The (0001) surface of Ga3NO3 [P6_3/m] (6.2 Å thick) was studied in HSE06@PBE, where its electron affinity (EA) equals 4.3 eV.
Within DFT-PBEsol, the (11-20) surface of ScInAl2N4 [P3m1] (5.0 Å film) is found to have an electron affinity (EA) of 3.6 eV.